Relaxed structures from a DFT study of Fe on Ga's site next to P on N's site in GaN (P63mc)

They can include metastable forms, forms that only their symmetry keeps from distorting, and reference structures, such as a clean host or a free molecule. Many lattices were held, and may come from another functional. Learned potentials proposed many of the starting structures, and made any amorphous part.

A supercell with the defect (1 Fe, 35 Ga, 35 N and 1 P atoms, net moment 5 μB), relaxed in r2SCAN:
72
Lattice="-7.9599 2.7574 5.1846 7.9599 -2.7574 5.1846 4.7759 8.2721 5.1846" pbc="T T T"
N -0.028 1.911 1.953
Ga -1.58 0.92 2.591
Ga 1.594 1.135 2.661
N -1.577 0.92 4.538
N 4.782 0.919 4.539
N -0.009 3.694 4.545
N 3.18 3.677 4.548
N 6.389 -1.841 4.553
N 1.596 0.964 4.59
N -3.185 3.674 4.555
Ga 4.809 -0.909 5.196
Ga -3.177 1.831 5.18
Ga 3.209 1.848 5.193
Ga -0.014 1.86 5.19
Ga 6.363 1.85 5.188
Ga -1.6 4.603 5.191
Ga 1.59 4.59 5.191
Ga 4.764 4.607 5.188
Ga 3.178 7.347 5.184
P 6.366 7.352 7.031
N 4.8 -0.907 7.133
N -3.105 1.832 7.136
N 3.203 1.823 7.129
N 0.011 1.854 7.128
N 6.35 1.866 7.137
N 4.723 4.546 7.138
N 7.997 4.537 7.138
N -1.597 4.6 7.141
N 1.58 4.585 7.142
N -4.738 4.654 7.137
N -0.03 7.333 7.129
N 3.099 7.351 7.137
Ga 1.602 0.94 7.715
Ga 0.032 9.177 7.71
Ga -1.539 0.917 7.787
Ga 4.785 0.921 7.788
Ga 7.937 0.973 7.779
Ga 3.152 3.638 7.784
Ga 9.577 3.643 7.784
Ga -3.183 3.672 7.773
Ga -0.012 3.682 7.785
Ga 6.356 3.698 7.773
Ga 4.582 6.335 7.848
Ga 8.149 6.33 7.847
Ga -1.607 6.433 7.789
Ga 1.539 6.422 7.784
Ga -4.754 6.466 7.786
N 1.594 0.994 9.654
N -0.011 3.692 9.733
N 3.181 3.673 9.729
N 6.359 3.68 9.722
N 9.546 3.666 9.731
N -1.602 6.447 9.74
N 1.585 6.421 9.731
N -3.252 9.16 9.652
N 0.071 9.152 9.65
N 4.738 6.417 9.777
N 8.005 6.413 9.779
Fe -1.589 10.109 9.995
Ga 6.37 7.354 10.315
Ga 3.181 1.837 10.371
Ga 0.012 1.85 10.371
Ga 1.591 4.589 10.371
Ga 4.768 4.575 10.376
Ga 7.956 4.568 10.376
Ga 0 7.353 10.37
Ga 3.156 7.364 10.376
N 1.603 4.582 12.321
N 4.785 4.596 12.312
N 3.175 7.362 12.317
N 6.375 7.353 12.292
Ga 4.764 6.429 12.897

A supercell with the defect (1 Fe, 35 Ga, 35 N and 1 P atoms, net moment 5 μB), relaxed in HSE06:
72
Lattice="-7.9599 2.7574 5.1846 7.9599 -2.7574 5.1846 4.7759 8.2721 5.1846" pbc="T T T"
N -0.028 1.912 1.954
Ga -1.58 0.92 2.591
Ga 1.594 1.141 2.663
N -1.577 0.92 4.539
N 4.781 0.92 4.54
N -0.009 3.693 4.546
N 3.18 3.678 4.548
N 6.388 -1.842 4.553
N 1.596 0.965 4.591
N -3.186 3.675 4.556
Ga 4.809 -0.909 5.196
Ga -3.176 1.831 5.18
Ga -0.014 1.86 5.189
Ga 3.208 1.85 5.192
Ga 6.363 1.851 5.187
Ga -1.6 4.602 5.19
Ga 1.59 4.59 5.19
Ga 4.764 4.606 5.188
Ga 3.176 7.346 5.183
P 6.365 7.353 7.039
N 4.8 -0.906 7.133
N -3.104 1.832 7.138
N 3.203 1.825 7.128
N 0.01 1.854 7.128
N 6.351 1.866 7.137
N 4.723 4.545 7.139
N 7.997 4.537 7.14
N -1.597 4.6 7.142
N 1.58 4.584 7.142
N -4.739 4.655 7.139
N -0.029 7.332 7.129
N 3.098 7.35 7.138
Ga 1.603 0.944 7.711
Ga 0.036 9.174 7.709
Ga -1.539 0.917 7.785
Ga 4.785 0.922 7.786
Ga 7.937 0.973 7.778
Ga 3.153 3.638 7.783
Ga 9.576 3.642 7.783
Ga -3.184 3.672 7.773
Ga -0.012 3.681 7.784
Ga 6.356 3.697 7.774
Ga 4.577 6.332 7.849
Ga 8.153 6.328 7.848
Ga -1.606 6.432 7.788
Ga 1.539 6.421 7.784
Ga -4.753 6.467 7.785
N 1.595 0.998 9.652
N -0.011 3.691 9.734
N 3.181 3.675 9.73
N 6.359 3.68 9.724
N 9.546 3.666 9.731
N -1.601 6.447 9.74
N 1.585 6.42 9.731
N 0.074 9.15 9.65
N -3.253 9.158 9.651
N 4.739 6.418 9.777
N 8.004 6.413 9.78
Fe -1.588 10.11 9.982
Ga 6.37 7.355 10.315
Ga 3.181 1.84 10.372
Ga 0.011 1.85 10.37
Ga 1.59 4.589 10.37
Ga 4.768 4.576 10.375
Ga 7.956 4.567 10.375
Ga 0.001 7.352 10.37
Ga 3.156 7.363 10.375
N 1.603 4.582 12.322
N 4.785 4.595 12.312
N 3.175 7.361 12.316
N 6.376 7.353 12.298
Ga 4.761 6.426 12.894

A supercell with the defect (1 Fe, 35 Ga, 35 N and 1 P atoms, net moment 5 μB), relaxed in PBEsol:
72
Lattice="-7.9599 2.7574 5.1846 7.9599 -2.7574 5.1846 4.7759 8.2721 5.1846" pbc="T T T"
N -0.028 1.909 1.953
Ga -1.581 0.92 2.593
Ga 1.594 1.136 2.662
N -1.578 0.921 4.54
N 4.782 0.919 4.54
N -0.009 3.693 4.545
N 3.181 3.677 4.548
N 6.388 -1.841 4.553
N 1.596 0.966 4.588
N -3.185 3.674 4.555
Ga 4.809 -0.909 5.197
Ga -3.181 1.831 5.18
Ga 3.209 1.849 5.193
Ga 6.364 1.85 5.188
Ga -0.014 1.86 5.192
Ga -1.6 4.602 5.191
Ga 1.591 4.59 5.192
Ga 4.767 4.609 5.187
Ga 3.181 7.347 5.184
P 6.365 7.353 7.004
N 4.798 -0.908 7.134
N -3.107 1.832 7.135
N 3.202 1.823 7.13
N 0.012 1.853 7.13
N 6.35 1.866 7.137
N 4.725 4.547 7.137
N 7.995 4.539 7.138
N -1.597 4.599 7.142
N 1.58 4.585 7.142
N -4.739 4.653 7.137
N -0.03 7.335 7.13
N 3.102 7.352 7.136
Ga 1.603 0.935 7.717
Ga 0.027 9.179 7.714
Ga -1.539 0.917 7.787
Ga 4.785 0.921 7.788
Ga 7.937 0.973 7.779
Ga 3.153 3.638 7.785
Ga 9.578 3.643 7.784
Ga -3.183 3.672 7.774
Ga -0.01 3.681 7.786
Ga 6.356 3.698 7.774
Ga 4.582 6.335 7.849
Ga 8.149 6.331 7.848
Ga -1.606 6.433 7.789
Ga 1.54 6.423 7.785
Ga -4.753 6.467 7.787
N 1.594 0.989 9.656
N -0.01 3.69 9.734
N 3.181 3.672 9.73
N 6.36 3.68 9.724
N 9.547 3.667 9.731
N -1.601 6.446 9.74
N 1.585 6.422 9.731
N -3.247 9.163 9.654
N 0.066 9.154 9.653
N 4.737 6.417 9.774
N 8.005 6.413 9.776
Fe -1.589 10.109 9.996
Ga 6.37 7.354 10.308
Ga 0.012 1.846 10.371
Ga 3.18 1.833 10.371
Ga 1.591 4.589 10.371
Ga 4.768 4.575 10.377
Ga 7.956 4.568 10.377
Ga -0.002 7.355 10.37
Ga 3.156 7.363 10.377
N 1.603 4.582 12.322
N 4.785 4.597 12.314
N 3.177 7.361 12.318
N 6.375 7.353 12.282
Ga 4.768 6.431 12.9

A supercell with the defect (1 Fe, 35 Ga, 35 N and 1 P atoms, net moment 5 μB), relaxed in RPBE:
72
Lattice="-7.9599 2.7574 5.1846 7.9599 -2.7574 5.1846 4.7759 8.2721 5.1846" pbc="T T T"
N -0.029 1.909 1.954
Ga -1.58 0.919 2.593
Ga 1.594 1.133 2.661
N -1.578 0.921 4.54
N 4.782 0.919 4.539
N -0.009 3.694 4.546
N 3.181 3.677 4.549
N 6.388 -1.841 4.554
N 1.596 0.965 4.588
N -3.185 3.674 4.556
Ga 4.81 -0.909 5.197
Ga -3.181 1.832 5.181
Ga 3.21 1.849 5.192
Ga 6.363 1.85 5.189
Ga -0.015 1.861 5.19
Ga -1.6 4.603 5.192
Ga 1.591 4.59 5.193
Ga 4.767 4.61 5.189
Ga 3.181 7.348 5.185
P 6.365 7.353 7.007
N 4.8 -0.907 7.135
N -3.106 1.832 7.135
N 3.204 1.822 7.129
N 0.012 1.854 7.129
N 6.349 1.867 7.138
N 4.724 4.547 7.138
N 7.995 4.538 7.138
N -1.597 4.6 7.142
N 1.58 4.585 7.143
N -4.738 4.652 7.138
N -0.031 7.334 7.129
N 3.1 7.353 7.136
Ga 1.603 0.935 7.714
Ga 0.028 9.179 7.71
Ga -1.538 0.917 7.788
Ga 4.786 0.921 7.79
Ga 7.937 0.974 7.78
Ga 3.151 3.637 7.786
Ga 9.579 3.643 7.785
Ga -3.184 3.671 7.774
Ga -0.011 3.681 7.787
Ga 6.356 3.701 7.774
Ga 4.583 6.337 7.848
Ga 8.147 6.332 7.846
Ga -1.607 6.432 7.791
Ga 1.539 6.422 7.786
Ga -4.753 6.467 7.788
N 1.594 0.993 9.655
N -0.011 3.69 9.735
N 3.181 3.672 9.731
N 6.359 3.68 9.723
N 9.547 3.667 9.732
N -1.602 6.446 9.741
N 1.584 6.421 9.732
N -3.251 9.161 9.653
N 0.07 9.152 9.652
N 4.738 6.418 9.775
N 8.004 6.414 9.776
Fe -1.589 10.109 9.993
Ga 6.37 7.354 10.304
Ga 0.012 1.846 10.373
Ga 3.18 1.833 10.373
Ga 1.591 4.588 10.371
Ga 4.768 4.574 10.376
Ga 7.956 4.567 10.376
Ga -0.003 7.355 10.371
Ga 3.154 7.364 10.376
N 1.603 4.581 12.322
N 4.786 4.596 12.313
N 3.176 7.362 12.318
N 6.376 7.353 12.28
Ga 4.768 6.431 12.897
